Task: estimate the MACE-MPA-0 (machine-learned potential) result for PtNiAl$_2$ (#4) (-0.8% biaxial strain in the (010) plane).
Answer: atomic volume 13.5 Å³ per atom

Task: estimate the PBEsol result for AuAg$_8$In$_2$Sb (#38) (+1.6% biaxial strain in the (001) plane).
Answer: calculated band gap E$_g$ 0.00 eV

Q: What does PBE give for SrPd$_2$As$_2$ (#123)?
A: The electronic DOS in a window of about ±0.2 eV centered on the Fermi energy is 0.400 states/eV per atom.

Task: estimate the PBEsol result for In$_2$Ga$_2$AlSb$_5$ (#21) (remark: doubtful: it relaxed to a cell whose proportions differ from the given one's by over 8%).
Answer: atomic volume 31.1 Å³ per atom

Q: What does PBE+U give for NaLi$_2$MnF$_6$ (#14)?
A: The ΔE$_f$ is -3.01 eV/atom.

Q: What does PBEsol give for L12 NbRu$_3$ (#221) (-1.6% biaxial strain in the (001) plane)?
A: The lowest Γ-point phonon frequency excluding acoustic modes (imaginary reported as negative) is 145.9 cm⁻¹.

Task: estimate the PBEsol result for RuWO$_5$ (#107) (at 1.5 GPa).
Answer: unit-cell edge length a 5.202 angstrom, lattice parameter c 8.550 angstrom, ρ$_{calc}$ 5.238 g cm⁻³, nearest-neighbor distance averaged over all atoms 1.838 angstrom, shortest W nearest-neighbour distance 1.784 angstrom and distance from tungsten to the furthest atom in its first coordination sphere 1.859 angstrom

Task: estimate the PBEsol result for macedonite (lead titanate) (-1% biaxial strain in the (001) plane).
Answer: lowest Γ-point phonon frequency excluding acoustic modes (imaginary reported as negative) 97.74 cm⁻¹, mean high-frequency relative permittivity 6.924 and n$_∞$ (orientational average) 2.631
In experiments on unstrained PbTiO3 (P4mm), the electronic permittivity is 6.25 and the refractive index is 2.6977 (at 589 nm).